| formula | case | theory | Si-C distance at the transition state (a bond that the reaction breaks) [Å] | lower bound on the transition state's imaginary frequency [cm-1] | zero-point correction to the activation barrier [eV] |
|---|---|---|---|---|---|
| bare ruthenium(0001) | reaction SiC4H10* + SiC4H9* + H* → Si2C4H11* + C4H9* at a full inhibitor layer of butylsilane (bound by SiH3(nBu) → SiC4H10* + H2; 6.3 per nm²), cell footprint 1.57 nm² | r²SCAN+rVV10 | 2.48 | 345 | -0.07 |